First-principles data

nitrogen substituted on the oxygen site at the 180° domain wall on (100) in ferroelectric Pca2_1 Hf0.5Zr0.5O2, with the tetragonal pattern reversed and the polar layers in register, cations ordered in planes that alternate along c, charge -1, defect at (0.25, 0.25, 0.25) of the non-polar parent's cell, 4-fold O site, one defect per 51 Å² of wall
functional: r²SCAN+rVV10
shortest bond length of N at its most favorable position at the domain wall: 2.08 Å
Bader partial charge of the nitrogen atom at its most favorable site at the domain wall: -1.70 e
shortest nitrogen bond in the energetically preferred domain: 2.08 Å
Bader charge on N in the energetically favored domain: -1.70 e

α-quartz SiO2 (space group #154), Pb_Si defect, net spin 0 μB at charge 0 and 1 μB at charge -1
functional: HISS
remark: such values missed their lab check
emission FWHM at 0 K for electron capture in charge state 0: 0.53 eV
emission FWHM at 0 K for hole capture in charge state -1: 0.61 eV

Al(N(CH3)2)2Br adsorbed on Al-terminated γ-TiAl(110)
functional: rev-vdW-DF2
shortest Al_ads–Al_surf distance: 2.78 Å
d_min(Al–Ti), adsorbate Al to surface Ti: 2.86 Å
d_min(N–Al), adsorbate N to surface Al: 2.01 Å
Al-Br bond length of the adsorbed species: 2.39 Å
Al-N bond length of the adsorbed species: 2.02 Å
C-N bond length of the adsorbed species: 1.48 Å

amorphous InGaZnO4 (cooled at 270 K/ps), In atom (bonded to 5 O at 2.09 to 2.13 Å), defect-free, quenched sample 7
functional: r2SCAN meta-GGA
remark: such values missed their lab check, which had only other elements; a learned potential made the glass
¹¹⁵In NMR quadrupolar coupling parameter C_Q: 246 MHz
asymmetry parameter of the nuclear quadrupole interaction: 0.33

beta-Si3N4 (space group #176), C_Si-Ti_Si associate, charge 0, Cs symmetry, local vibrational mode: the 2nd highest of 2, mostly of atoms other than the defect's C, in a phonon gap
functional: r2SCAN meta-GGA
remark: may lie within the host's longitudinal optical band
modal KE fraction (N neighbour, 1.55 Å from defect C): 0.23
modal KE fraction (N neighbour, 1.56 Å from defect C): 0.17
modal KE fraction (N neighbour, 1.47 Å from defect C): 0.07
modal KE fraction (N neighbour, 1.52 Å from defect C): 0.07
kinetic energy fraction of the mode localized on a Si atom near the defect: 0.07
kinetic energy distribution (KED) fraction for the C atom in the defect: 0.03

Fe (space group #229), neutral V_Fe defect, ferromagnetic
functional: r²SCAN on rescaled RPBE geometries
remark: not checked against measurements; this functional tends to overestimate metals' moments
ΔEf: 2.07 eV
measured: Fe (α, Im-3m): vacancy formation energy = 1.6 eV (ferromagnetic)

CsCl-type NiAl(110) / 4 atomic planes of W2N (fcc metal with ordered N in half of its octahedral holes)(001) / CsCl-type NiAl(110) junction, listed from the bottom up, matched at 3:2:3 surface cells, strained by up to 3.7%, each crystal's close-packed rows turned from the last one's by 11° then 11°
functional: r2SCAN meta-GGA
remark: an idealized interface
interface distance d_int between W2N and the top NiAl: 2.32 Å
smallest nitrogen-aluminum distance between the W2N and the upper NiAl: 2.23 Å
smallest nitrogen-nickel distance between the W2N and the upper NiAl: 3.29 Å
smallest tungsten-aluminum distance between the W2N and the upper NiAl: 2.65 Å
smallest tungsten-nickel distance between the W2N and the upper NiAl: 2.44 Å

gaseous PhNO2, name: nitrobenzene
functional: binary-encounter-Bethe (BEB) theory on Hartree-Fock orbitals with an ωB97M-V threshold
remark: not checked against measurements
total cross section for ionization by electron impact at 12 eV: 0.505 Å²
total cross section for ionization by electron impact at 15 eV: 1.59 Å²
total cross section for ionization by electron impact at 20 eV: 4.20 Å²
total cross section for ionization by electron impact at 30 eV: 8.90 Å²
total cross section for ionization by electron impact at 50 eV: 13.5 Å²
total cross section for ionization by electron impact at 70 eV: 14.9 Å²